Computed values

| Formula | Space group | Functional | Colour CIELAB (L*) | Colour CIELAB (a*) | Colour CIELAB (b*) | Colour CIELAB (C*) |
|---|---|---|---|---|---|---|
| B1 Pt8 Si2 | C2/m | DFT-r2SCAN | 83 | -2 | 3 | 4 |